Formula & Symmetry & System & Theory & Remark & Result & measured \\
\hline
ordered In0.75Al0.25N & #160 & - & DFT-LDA & doubtful: it includes the strain energy of another functional's geometry & ΔHf -0.49 eV atom⁻¹ & - \\
CrB-type vanadium monoboride & - & -2.4% [010] uniaxial strain & DFT-LDA & - & computed band-gap energy 0.00 eV & unstrained VB (Cmcm): band gap = 0 eV (metallic, no gap) \\
α-germanium(IV) nitride & - & (11-20) in-plane biaxial strain of +3.6% & HSEsol & - & computed lowest direct bandgap 3.339 eV & - \\
MgIr3 & Imm2 & at 12 GPa & GGA-PBEsol & without LO-TO splitting & highest phonon wavenumber at q = 0 (without LO–TO splitting) 373 cm-1 & - \\